* Ba2Y2Bi2S (barium yttrium bismuth sulfide) (space group I4/mmm): BEEF-vdW density of states N(E) averaged over approximately EF ± 0.2 eV 1.057 states/eV per atom
* PrCo2B2 (space group I4/mmm): hybrid DFT (HSE06) density of states N(E) averaged over approximately EF ± 0.2 eV 0.237 states/eV per atom, spin polarization near the Fermi level 15.79 %, highest spin magnetic moment among all atomic sites 1.976 μ_B
* ordered NbW0.2Mo0.8(101) surface (space group P4/mmm), 9.4 Å thin film: rev-vdW-DF2 density of states N(E) averaged over approximately EF ± 0.2 eV 0.939 states/eV per atom
* RhIn4 intermetallic (space group P4/mmm): hybrid DFT (HSE06) density of states N(E) averaged over approximately EF ± 0.2 eV 0.448 states/eV per atom
* CaIn2Ir4Ge4, (001) film, about 13 Å thick (on the ordered crystal's own axes), with Sn for the outermost Ge: DFT (r2SCAN) density of states N(E) averaged over approximately EF ± 0.2 eV 0.400 states/eV per atom
* BaAu2VSe4 (barium gold vanadium selenide) (space group I222), (001) surface plane, 8.3 Å thin film: BEEF-vdW density of states N(E) averaged over approximately EF ± 0.2 eV 0.357 states/eV per atom, spin polarization near the Fermi level 100 %, highest spin magnetic moment among all atomic sites 1.122 μ_B
* Rh8Cu intermetallic (space group I4/mmm), (110) surface plane, 16.9 Å thin film: DFT (r2SCAN) density of states N(E) averaged over approximately EF ± 0.2 eV 1.645 states/eV per atom
* Mg2Pd5Al (space group Pbam), (100) surface, 13.5 Å film: vdW-DF2 density of states N(E) averaged over approximately EF ± 0.2 eV 0.320 states/eV per atom
* CuAl3 (space group R-3m), (11-20) surface, 4.2 Å film: DFT (LDA) density of states N(E) averaged over approximately EF ± 0.2 eV 0.439 states/eV per atom
* ZrPdIn2 intermetallic (space group P4/mmm), (110) surface plane, 6.8 Å thin film: r²SCAN+D3(BJ) (remark: doubtful) density of states N(E) averaged over approximately EF ± 0.2 eV 0.697 states/eV per atom
* CaPd2Sn, (001) film, about 11 Å thick (on the ordered crystal's own axes), with Cd for the outermost Ca: hybrid DFT (HSE06) density of states N(E) averaged over approximately EF ± 0.2 eV 0.386 states/eV per atom
* Co2PtTe6 (cobalt platinum telluride) (space group P-31m), (11-20) surface plane, 13.4 Å thin film: HSE03 density of states N(E) averaged over approximately EF ± 0.2 eV 0.552 states/eV per atom
* ordered Sn0.5Ge0.5 (space group Pmma): optPBE-vdW density of states N(E) averaged over approximately EF ± 0.2 eV 0.097 states/eV per atom
* Mg2ScSn3 (space group Cmmm), (010) surface, 14.3 Å film: BEEF-vdW density of states N(E) averaged over approximately EF ± 0.2 eV 0.505 states/eV per atom
* TiSe (titanium selenide) (space group P-6m2), (11-20) surface plane, 11.8 Å thin film: r²SCAN+SOC density of states N(E) averaged over approximately EF ± 0.2 eV 0.484 states/eV per atom
* Co2NiSi3 (cobalt nickel silicide), (11-20)-oriented film, ~8 Å slab cut parallel to {110} of the cubic parent structure, with Pd occupying the outermost Co sites: DFT (r2SCAN) density of states N(E) averaged over approximately EF ± 0.2 eV 0.385 states/eV per atom
* Pd6Cu5Ge (palladium copper germanide) (space group Cmmm), (010) surface plane, 6.3 Å thin film: r²SCAN+D3(BJ)-ATM (remark: doubtful) density of states N(E) averaged over approximately EF ± 0.2 eV 0.371 states/eV per atom
* YV2Al4 intermetallic (space group I4/mmm), (101) surface plane, 4.1 Å thin film: SOGGA density of states N(E) averaged over approximately EF ± 0.2 eV 1.323 states/eV per atom
* Hf3Al2 (space group P42/mnm), (100) surface, 7.5 Å film: hybrid DFT (HSE06) density of states N(E) averaged over approximately EF ± 0.2 eV 0.757 states/eV per atom
* FeCo5Ga4 intermetallic (space group P4/mmm), (110) surface plane, 8.0 Å thin film: hybrid DFT (HSE06) density of states N(E) averaged over approximately EF ± 0.2 eV 0.211 states/eV per atom, spin polarization near the Fermi level 14.33 %, highest spin magnetic moment among all atomic sites 3.363 μ_B
* hexagonal CoS(10-10) surface, 5.7 Å thin film: HISS density of states N(E) averaged over approximately EF ± 0.2 eV 0.228 states/eV per atom
* SrMgZn (space group P-6m2), (11-20) surface, 7.2 Å film: hybrid DFT (HSE06) (remark: doubtful) density of states N(E) averaged over approximately EF ± 0.2 eV 0.682 states/eV per atom
* YInSn intermetallic (space group P3m1), (11-20) surface plane, 11.4 Å thin film: hybrid DFT (HSE06) density of states N(E) averaged over approximately EF ± 0.2 eV 0.465 states/eV per atom
* Zr2Ta3Ge4 (zirconium tantalum germanide) (space group P2_1/c), (010) surface plane, 3.5 Å thin film: HSEsol density of states N(E) averaged over approximately EF ± 0.2 eV 0.695 states/eV per atom